Calculated properties

A neutral vacancy on the bismuth sublattice in BiSc₂LiO₆ (space group R3) (supercell size: 40 atoms) was studied in HSE, where its average outward displacement of the defect's nearest neighbors equals 0.232 Å and its largest host-atom relaxation distance equals 0.374 Å.
A neutral C vacancy (next to 4 Si) in SnSi4C (space group Cm) (36-atom cell) was studied in r²SCAN, where its average outward displacement of the defect's nearest neighbors equals -0.004 Å and its largest host-atom relaxation distance equals 0.321 Å.
A neutral vacancy on the nickel sublattice (site 1 of 4) in Ni₉FeZr₂ (space group P4/mmm) (supercell size: 48 atoms) was studied in r²SCAN, where its average outward displacement of the defect's nearest neighbors equals -0.024 Å and its largest host-atom relaxation distance equals 0.035 Å.
A neutral P vacancy (next to 1 Al and 3 Ga) in Ga5AlN4P2 (space group P3) (36-atom cell) was studied in r²SCAN, where its average outward displacement of the defect's nearest neighbors equals -0.159 Å and its largest host-atom relaxation distance equals 0.313 Å.
Within r²SCAN, a neutral vacancy on the lead sublattice (site 1 of 8) in ordered PbS₀.₆₂₅Se₀.₃₇₅ (space group Pm) (supercell size: 32 atoms) is found to have an average outward displacement of the defect's nearest neighbors of 0.151 Å and a largest host-atom relaxation distance of 0.209 Å.
A neutral P vacancy in Hf4GePN2 (space group P-6m2) (32-atom cell) was studied in r²SCAN, where its average outward displacement of the defect's nearest neighbors equals 0.006 Å and its largest host-atom relaxation distance equals 0.045 Å.
Within GGA-PBEsol, a neutral vacancy on the aluminum sublattice in AlCoRu (space group F4̄3m) (supercell size: 24 atoms) is found to have an average outward displacement of the defect's nearest neighbors of -0.830 Å and a largest host-atom relaxation distance of 0.830 Å.
Within r²SCAN, neutral silicon on the copper site (site 3 of 5) in Cu₅Si (space group Cm) (supercell size: 36 atoms) is found to have an average outward displacement of the defect's nearest neighbors of -0.005 Å and a largest host-atom relaxation distance of 0.094 Å.
Within r²SCAN, a neutral Ga vacancy (12-fold site) in Rh2Ga5 (space group P-1) (28-atom cell) is found to have an average outward displacement of the defect's nearest neighbors of -0.113 Å and a largest host-atom relaxation distance of 0.726 Å.
A neutral vacancy on the oxygen sublattice (next to 2 Fe) in NbFePb₂O₆ (space group Amm2) (supercell size: 30 atoms) was studied in GGA-PBEsol (remark: not the ground state), where its average outward displacement of the defect's nearest neighbors equals 0.078 Å and its largest host-atom relaxation distance equals 0.135 Å.
Neutral manganese on the copper site (4-fold site) in Cu₂MnO₅ (space group C2/m) (supercell size: 32 atoms) was studied in r²SCAN, where its average outward displacement of the defect's nearest neighbors equals -0.003 Å and its largest host-atom relaxation distance equals 0.629 Å.
Within r2SCAN+D3(BJ), a neutral Te-on-I antisite in InTeI (space group C2/m) (36-atom cell) is found to have an average outward displacement of the defect's nearest neighbors of -0.120 Å and a largest host-atom relaxation distance of 0.166 Å.
A neutral vacancy on the zinc sublattice (site 6 of 6) in Zn₆S₂Se₃Te (space group Cm) (supercell size: 36 atoms) was studied in r²SCAN, where its average outward displacement of the defect's nearest neighbors equals 0.002 Å and its largest host-atom relaxation distance equals 0.126 Å.
A neutral vacancy on the indium sublattice (site 1 of 3) in ordered In₀.₆Ga₀.₄N (space group R3m) (supercell size: 30 atoms) was studied in r²SCAN, where its average outward displacement of the defect's nearest neighbors equals 0.115 Å and its largest host-atom relaxation distance equals 0.203 Å.
Within r²SCAN, a neutral vacancy on the lead sublattice (site 2 of 2) in ordered Cs₀.₅Na₀.₅PbBr₃ (space group R3) (supercell size: 40 atoms) (remark: doubtful: the result may have an error that comes from the set-up or the analysis) is found to have an average outward displacement of the defect's nearest neighbors of 0.028 Å.
A neutral vacancy on the iodine sublattice (site 1 of 3) in ordered Rb₀.₈K₀.₂I (space group Immm) (supercell size: 30 atoms) was studied in r²SCAN, where its average outward displacement of the defect's nearest neighbors equals -0.030 Å and its largest host-atom relaxation distance equals 0.089 Å.